DFT results

Q: What does SevenNet-l3i5 (machine-learned potential) give for W3ReO12 (I4mm) (remark: doubtful)?
A: The isotropic shear modulus μ (Hill approximation) is 114.7 GPa, the modulus of elasticity (Hill average) is 295.1 GPa, the stiffness matrix element C11 is 601.9 GPa, the stiffness matrix element C12 is 43.73 GPa, the stiffness matrix element C13 is 44.24 GPa and the stiffness matrix element C33 is 599.7 GPa.

Q: What does MACE-MPA-0 (machine-learned potential) give for ScAg$_2$O$_4$ (I4$_1$/a)?
A: The isotropic shear modulus μ (Hill approximation) is 49.65 GPa, the modulus of elasticity (Hill average) is 133.5 GPa, the stiffness matrix element C11 is 233.3 GPa, the stiffness matrix element C12 is 114.5 GPa, the stiffness matrix element C13 is 88.91 GPa and the stiffness matrix element C33 is 234.5 GPa.

Task: estimate the SevenNet-0 (machine-learned potential) result for CaCuCl$_6$ (R-3).
Answer: isotropic shear modulus μ (Hill approximation) 6.31 GPa, modulus of elasticity (Hill average) 17.10 GPa, stiffness matrix element C11 20.57 GPa, stiffness matrix element C12 13.87 GPa, stiffness matrix element C13 22.31 GPa and stiffness matrix element C33 50.73 GPa

Task: estimate the GGA-PBEsol result for CsNO$_2$ (P3$_1$21).
Answer: isotropic shear modulus μ (Hill approximation) 7.42 GPa, modulus of elasticity (Hill average) 19.49 GPa, stiffness matrix element C11 28.49 GPa, stiffness matrix element C12 11.16 GPa and stiffness matrix element C13 12.09 GPa

Q: What does SevenNet-0 (machine-learned potential) give for SrRhCl$_6$ (R-3m)?
A: The isotropic shear modulus μ (Hill approximation) is 5.50 GPa, the modulus of elasticity (Hill average) is 14.55 GPa, the stiffness matrix element C11 is 13.95 GPa, the stiffness matrix element C12 is 6.81 GPa, the stiffness matrix element C13 is 15.00 GPa and the stiffness matrix element C33 is 57.41 GPa.

Q: What does PET-MAD-S 1.6 (machine-learned potential) give for Ag$_8$Ge (I4/mmm) (lattice fixed to that of Pd$_8$Ge)?
A: The isotropic shear modulus μ (Hill approximation) is 57.10 GPa, the modulus of elasticity (Hill average) is 156.2 GPa, the stiffness matrix element C11 is 301.2 GPa, the stiffness matrix element C12 is 115.2 GPa, the stiffness matrix element C13 is 176.7 GPa and the stiffness matrix element C33 is 232.6 GPa.

Q: What does MACE-MPA-0 (machine-learned potential) give for Mn8Ga (I4/mmm)?
A: The isotropic shear modulus μ (Hill approximation) is 42.05 GPa, the modulus of elasticity (Hill average) is 114.0 GPa, the stiffness matrix element C11 is 235.6 GPa, the stiffness matrix element C12 is 47.23 GPa, the stiffness matrix element C13 is 113.7 GPa and the stiffness matrix element C33 is 168.2 GPa.

Task: estimate the PET-OMat-S (machine-learned potential) result for HfTiCu (Cmmm).
Answer: isotropic shear modulus μ (Hill approximation) 49.90 GPa, modulus of elasticity (Hill average) 130.5 GPa, polycrystalline Poisson's ratio ν (Hill average) 0.308, longitudinal wave velocity of the polycrystalline aggregate 4.378 km s⁻¹, polycrystalline transverse sound velocity 2.308 km s⁻¹ and θ$_D$^el 298.0 K

Task: estimate the rev-vdW-DF2 result for GaBr$_2$ (C2/m).
Answer: isotropic shear modulus μ (Hill approximation) 7.50 GPa, modulus of elasticity (Hill average) 18.85 GPa, energy relative to the Cm phase 1.54 meV per atom and polycrystalline Poisson's ratio ν (Hill average) 0.258

Q: What does SevenNet-l3i5 (machine-learned potential) give for Hf$_2$PdSi$_2$ (P4/mbm)?
A: The isotropic shear modulus μ (Hill approximation) is 66.63 GPa, the modulus of elasticity (Hill average) is 174.4 GPa, the stiffness matrix element C11 is 221.1 GPa, the stiffness matrix element C12 is 130.2 GPa, the stiffness matrix element C13 is 114.1 GPa and the stiffness matrix element C33 is 209.1 GPa.

Q: What does MACE-MPA-0 (machine-learned potential) give for FeCo$_3$Ni (Pmm2) (remark: not the ground state)?
A: The isotropic shear modulus μ (Hill approximation) is 77.01 GPa, the modulus of elasticity (Hill average) is 200.9 GPa, the ω$_{max}$(Γ) of the simulation cell is 231.9 cm⁻¹, the polycrystalline Poisson's ratio ν (Hill average) is 0.304, the longitudinal wave velocity of the polycrystalline aggregate is 5.624 km s⁻¹ and the polycrystalline transverse sound velocity is 2.982 km s⁻¹.

Task: estimate the SevenNet-l3i5 (machine-learned potential) result for LaIn$_2$ (Cmmm) (lattice fixed to that of CeIn$_2$).
Answer: isotropic shear modulus μ (Hill approximation) 15.71 GPa, modulus of elasticity (Hill average) 43.59 GPa, stiffness matrix element C11 98.10 GPa, stiffness matrix element C12 74.99 GPa, stiffness matrix element C13 51.32 GPa and stiffness matrix element C33 63.67 GPa